Within r²SCAN, Heusler MgNi2In is found to have an elastic constant C11 of 141 GPa, an elastic constant C12 of 112 GPa and an elastic constant C44 of 87.9 GPa.
Within r2SCAN+rVV10, monoclinic Ca4SnBi2 (C2/m) is found to have an electric field gradient V_zz at Sn of 40.8 ×10²¹ V/m², an EFG asymmetry parameter η at the Sn site of 0.25, an electric field gradient V_zz at Bi of 44.3 ×10²¹ V/m², an EFG asymmetry parameter η at the Bi site of 0.03, a magnitude of e²qQ/h at the Bi site of 452 MHz and a frequency of the uppermost Bi NQR line of 75.4 MHz.